Computed values

When NbSi₂ in contact with ZnTe (001) is calculated with r2SCAN with HSE06 band edges (remark: this method failed a lab check: a barrier's change between two contacts on one III–V crystal; this method failed a lab check: a barrier's change between two nitrides or other such compounds on Si or Ge), the n-type Schottky barrier height is 1.39 eV and the p-type Schottky barrier height is 0.57 eV.